compound & symmetry & functional & result \\
\hline
La$_2$MgRh$_3$Ga$_4$ & #115 & r2SCAN & absorptive part of the interband relative permittivity at 3 eV 9.2; absorptive part of the interband relative permittivity at 5 eV 6.4 \\
Sr$_2$Pt$_4$Al$_3$Sn & #115 & r2SCAN & absorptive part of the interband relative permittivity at 0.5 eV 87; absorptive part of the interband relative permittivity at 0.75 eV 44; absorptive part of the interband relative permittivity at 1 eV 31; absorptive part of the interband relative permittivity at 1.25 eV 31; absorptive part of the interband relative permittivity at 1.5 eV 20; absorptive part of the interband relative permittivity at 2 eV 15 \\